Computed values

Crystal; Space group; System; Functional; Remark; Result
VCu8; I4/mmm; +1.5% uniaxial strain along [001]; SevenNet-0 (machine-learned potential); not the ground state; "energy relative to the unstrained cell 0.556 meV/atom; uniaxial stress, positive in tension 1.016 GPa"
face-centered cubic metallic rhodium; -; +2% biaxial strain in the (110) plane; SevenNet-0 (machine-learned potential); -; "energy relative to the unstrained cell 11.39 meV/atom; mean in-plane stress, positive in tension 6.332 GPa"
ZrPd2NiSi4; Pm; +0.75% biaxial strain in the (100) plane; MACE-MPA-0 (machine-learned potential); -; "energy relative to the unstrained cell 1.048 meV/atom; mean in-plane stress, positive in tension 1.518 GPa"
LaAgIn5; P4/mmm; -1.5% biaxial strain in the (001) plane; r2SCAN; -; "energy relative to the unstrained cell 2.158 meV/atom; mean in-plane stress, positive in tension -1.024 GPa"
Zr2Ta3NbN2; #99; +1.6% biaxial strain in the (001) plane; PET-OMat-S (machine-learned potential); -; "energy relative to the unstrained cell 6.377 meV/atom; mean in-plane stress, positive in tension 3.972 GPa"
BaMgAu; #189; -1.5% uniaxial strain along [11-20]; SevenNet-0 (machine-learned potential); doubtful: it relaxed to a cell whose proportions differ from the given one's by over 8%; "energy relative to the unstrained cell 0.283 meV/atom; uniaxial stress, positive in tension -0.193 GPa"
molybdic oxide; #63; -0.8% biaxial strain in the (100) plane; r2SCAN+rVV10; -; "energy relative to the unstrained cell 1.423 meV/atom; mean in-plane stress, positive in tension -1.852 GPa"
Hf5RhRu4; #123; +1% biaxial strain in the (001) plane; PET-OMat-S (machine-learned potential); -; "energy relative to the unstrained cell 3.888 meV/atom; mean in-plane stress, positive in tension 3.631 GPa"
Ti3Pt2NiSi3; #156; +2% uniaxial strain along [11-20], other dimensions held; PBEsol; -; "energy relative to the unstrained cell 5.205 meV/atom; uniaxial stress, positive in tension 5.510 GPa"
Cu4HfZrSe6; Pm; -0.8% uniaxial strain along [010]; PET-OMAD-S+D3(BJ) (machine-learned potential); -; "energy relative to the unstrained cell 0.423 meV/atom; uniaxial stress, positive in tension -0.868 GPa"
MgZnSSe; #6; -0.8% biaxial strain in the (001) plane; LDA; -; "energy relative to the unstrained cell 1.053 meV/atom; mean in-plane stress, positive in tension -0.925 GPa"
LiO2Br; P42/ncm; +2.4% biaxial strain in the (001) plane, other dimensions held; rev-vdW-DF2; -; "energy relative to the unstrained cell 2.615 meV/atom; mean in-plane stress, positive in tension 1.526 GPa"
MnFe2Ni; #123; +1.6% biaxial strain in the (001) plane, other dimensions held; MACE-MPA-0 (machine-learned potential); -; "energy relative to the unstrained cell 6.327 meV/atom; mean in-plane stress, positive in tension 5.456 GPa"
CdHgZn6Te8; #8; -3% uniaxial strain along [010]; Stillinger-Weber (force field); -; "energy relative to the unstrained cell 4.371 meV/atom; uniaxial stress, positive in tension -1.488 GPa"
TaRh5; #65; +0.5% biaxial strain in the (010) plane; PET-OMat-S (machine-learned potential); -; "energy relative to the unstrained cell 0.828 meV/atom; mean in-plane stress, positive in tension 1.756 GPa"
Ir2Rh4Al3Ga3; #47; +0.8% uniaxial strain along [100]; r2SCAN; -; "energy relative to the unstrained cell 0.543 meV/atom; uniaxial stress, positive in tension 1.378 GPa"
Ta3B4; #71; +2.4% biaxial strain in the (001) plane; MACE-MPA-0 (machine-learned potential); -; "energy relative to the unstrained cell 24.07 meV/atom; mean in-plane stress, positive in tension 14.88 GPa"
indium orthoniobate; #13; +1% uniaxial strain along [010]; PET-OMat-S (machine-learned potential); -; "energy relative to the unstrained cell 0.570 meV/atom; uniaxial stress, positive in tension 1.424 GPa"
RuAg2Cu3; P3m1; +2.4% biaxial strain in the (0001) plane; MACE-MPA-0 (machine-learned potential); -; "energy relative to the unstrained cell 12.41 meV/atom; mean in-plane stress, positive in tension 5.349 GPa"
wolframite-type InVO4; P2/c; -1% biaxial strain in the (100) plane; CHGNet 0.3.0 (machine-learned potential); -; "energy relative to the unstrained cell 1.183 meV/atom; mean in-plane stress, positive in tension -1.653 GPa"
PdSn3; #64; +3% biaxial strain in the (100) plane; PET-OMat-S (machine-learned potential); -; "energy relative to the unstrained cell 13.75 meV/atom; mean in-plane stress, positive in tension 2.749 GPa"
COTe; R3m; +2% uniaxial strain along [11-20], other dimensions held; rVV10; -; "energy relative to the unstrained cell 0.390 meV/atom; uniaxial stress, positive in tension 0.231 GPa"
InGa2P2Sb; #44; +1.5% biaxial strain in the (010) plane; r2SCAN; -; "energy relative to the unstrained cell 4.634 meV/atom; mean in-plane stress, positive in tension 2.049 GPa"
YHCl2; #194; +0.5% uniaxial strain along [1-100]; PET-MAD-S 1.6+D3(BJ) (machine-learned potential); -; "energy relative to the unstrained cell 0.186 meV/atom; uniaxial stress, positive in tension 0.589 GPa"
Ca6SnSiO2; #123; +2.4% biaxial strain in the (110) plane, other dimensions held; PBEsol+D3; -; "energy relative to the unstrained cell 11.52 meV/atom; mean in-plane stress, positive in tension 3.509 GPa"
Ti2CuAl; #11; -1.2% uniaxial strain along [100]; PET-MAD-S 1.6 (machine-learned potential); -; "energy relative to the unstrained cell 0.477 meV/atom; uniaxial stress, positive in tension -0.839 GPa"
Ti3TaC3; Cmcm; +0.8% biaxial strain in the (010) plane; PET-MAD-S 1.6 (machine-learned potential); -; "energy relative to the unstrained cell 1.811 meV/atom; mean in-plane stress, positive in tension 3.131 GPa"
InGaP2; #156; -1.5% biaxial strain in the (0001) plane; PET-OMAD-S (machine-learned potential); -; "energy relative to the unstrained cell 4.859 meV/atom; mean in-plane stress, positive in tension -2.345 GPa"
zinc(II) oxide; #156; +2.4% uniaxial strain along [11-20], other dimensions held; rigid-ion Morse (force field); -; "energy relative to the unstrained cell 4.372 meV/atom; uniaxial stress, positive in tension 4.932 GPa"
Fe5Al3; #65; -0.75% uniaxial strain along [001]; BEEF-vdW; doubtful; "energy relative to the unstrained cell 2.507 meV/atom; uniaxial stress, positive in tension -3.339 GPa"
Li4NCl; #166; -1.5% biaxial strain in the (10-10) plane; PET-OMat-S+D3(BJ) (machine-learned potential); -; "energy relative to the unstrained cell 1.817 meV/atom; mean in-plane stress, positive in tension -1.667 GPa"
Mg4SiGeO8; #216; -1.5% biaxial strain in the (001) plane; PET-OMAD-S (machine-learned potential); -; "energy relative to the unstrained cell 4.550 meV/atom; mean in-plane stress, positive in tension -5.113 GPa"